Calculated properties

We ran binary-encounter-Bethe (BEB) theory on Hartree-Fock orbitals with an ωB97M-V threshold on gaseous SiF(NMe2)2 (name: bis(dimethylamido)fluorosilicon) (remark: not checked against measurements) and found that its total electron-impact ionization cross section Q$_{ion}$(8 eV) is 0.109 Å², its total electron-impact ionization cross section Q$_{ion}$(10 eV) is 0.409 Å², its total electron-impact ionization cross section Q$_{ion}$(12 eV) is 1.06 Å², its total electron-impact ionization cross section Q$_{ion}$(15 eV) is 2.26 Å², its total electron-impact ionization cross section Q$_{ion}$(20 eV) is 5.78 Å² and its total electron-impact ionization cross section Q$_{ion}$(30 eV) is 11.7 Å².
When gaseous WCp(CO)2(NO) (name: dicarbonyl(cyclopentadienyl)(nitrosyl)tungsten) is calculated with binary-encounter-Bethe (BEB) theory on Hartree-Fock orbitals with an ωB97M-V threshold (remark: not checked against measurements; Hartree-Fock's electronic state may differ from DFT's), the total electron-impact ionization cross section Q$_{ion}$(8 eV) is 0.0673 Å², the total electron-impact ionization cross section Q$_{ion}$(10 eV) is 0.908 Å², the total electron-impact ionization cross section Q$_{ion}$(12 eV) is 2.19 Å², the total electron-impact ionization cross section Q$_{ion}$(15 eV) is 4.09 Å², the total electron-impact ionization cross section Q$_{ion}$(20 eV) is 7.87 Å² and the total electron-impact ionization cross section Q$_{ion}$(30 eV) is 14.8 Å².
When gaseous Ru(PhEt)(cod) (name: (1,5-cyclooctadiene)(ethylbenzene)ruthenium) is calculated with binary-encounter-Bethe (BEB) theory on Hartree-Fock orbitals with an ωB97M-V threshold (remark: not checked against measurements; Hartree-Fock's electronic state may differ from DFT's), the total electron-impact ionization cross section Q$_{ion}$(8 eV) is 0.386 Å², the total electron-impact ionization cross section Q$_{ion}$(10 eV) is 1.54 Å², the total electron-impact ionization cross section Q$_{ion}$(12 eV) is 3.59 Å², the total electron-impact ionization cross section Q$_{ion}$(15 eV) is 7.94 Å², the total electron-impact ionization cross section Q$_{ion}$(20 eV) is 16.9 Å² and the total electron-impact ionization cross section Q$_{ion}$(30 eV) is 30.3 Å².
We ran binary-encounter-Bethe (BEB) theory on Hartree-Fock orbitals with an ωB97M-V threshold on gaseous Pd(allyl) (name: (allyl)palladium) (remark: not checked against measurements; Hartree-Fock's electronic state may differ from DFT's) and found that its total electron-impact ionization cross section Q$_{ion}$(8 eV) is 0.235 Å², its total electron-impact ionization cross section Q$_{ion}$(10 eV) is 0.695 Å², its total electron-impact ionization cross section Q$_{ion}$(12 eV) is 1.51 Å², its total electron-impact ionization cross section Q$_{ion}$(15 eV) is 3.13 Å², its total electron-impact ionization cross section Q$_{ion}$(20 eV) is 5.97 Å² and its total electron-impact ionization cross section Q$_{ion}$(30 eV) is 9.96 Å².
We ran binary-encounter-Bethe (BEB) theory on Hartree-Fock orbitals with an ωB97M-V threshold on gaseous SiMe2(OiPr) (name: isopropoxodimethylsilicon) (remark: not checked against measurements) and found that its total electron-impact ionization cross section Q$_{ion}$(8 eV) is 0.210 Å², its total electron-impact ionization cross section Q$_{ion}$(10 eV) is 0.590 Å², its total electron-impact ionization cross section Q$_{ion}$(12 eV) is 0.944 Å², its total electron-impact ionization cross section Q$_{ion}$(15 eV) is 2.15 Å², its total electron-impact ionization cross section Q$_{ion}$(20 eV) is 6.12 Å² and its total electron-impact ionization cross section Q$_{ion}$(30 eV) is 12.1 Å².
We ran binary-encounter-Bethe (BEB) theory on Hartree-Fock orbitals with an ωB97M-V threshold on gaseous V(NMe2) (name: (dimethylamido)vanadium) (remark: not checked against measurements; Hartree-Fock's electronic state may differ from DFT's) and found that its total electron-impact ionization cross section Q$_{ion}$(8 eV) is 0.655 Å², its total electron-impact ionization cross section Q$_{ion}$(10 eV) is 1.45 Å², its total electron-impact ionization cross section Q$_{ion}$(12 eV) is 2.25 Å², its total electron-impact ionization cross section Q$_{ion}$(15 eV) is 3.58 Å², its total electron-impact ionization cross section Q$_{ion}$(20 eV) is 6.02 Å² and its total electron-impact ionization cross section Q$_{ion}$(30 eV) is 9.31 Å².
When gaseous Mo(cod)(CO)2 (name: dicarbonyl(1,5-cyclooctadiene)molybdenum) is calculated with binary-encounter-Bethe (BEB) theory on Hartree-Fock orbitals with an ωB97M-V threshold (remark: not checked against measurements; Hartree-Fock's electronic state may differ from DFT's), the total electron-impact ionization cross section Q$_{ion}$(8 eV) is 0.433 Å², the total electron-impact ionization cross section Q$_{ion}$(10 eV) is 1.62 Å², the total electron-impact ionization cross section Q$_{ion}$(12 eV) is 3.16 Å², the total electron-impact ionization cross section Q$_{ion}$(15 eV) is 5.82 Å², the total electron-impact ionization cross section Q$_{ion}$(20 eV) is 11.6 Å² and the total electron-impact ionization cross section Q$_{ion}$(30 eV) is 20.7 Å².
We ran binary-encounter-Bethe (BEB) theory on Hartree-Fock orbitals with an ωB97M-V threshold on gaseous Au(PF3) (name: (trifluorophosphine)gold) (remark: not checked against measurements; Hartree-Fock's electronic state may differ from DFT's) and found that its total electron-impact ionization cross section Q$_{ion}$(8 eV) is 0.137 Å², its total electron-impact ionization cross section Q$_{ion}$(10 eV) is 0.534 Å², its total electron-impact ionization cross section Q$_{ion}$(12 eV) is 0.892 Å², its total electron-impact ionization cross section Q$_{ion}$(15 eV) is 1.73 Å², its total electron-impact ionization cross section Q$_{ion}$(20 eV) is 3.32 Å² and its total electron-impact ionization cross section Q$_{ion}$(30 eV) is 6.28 Å².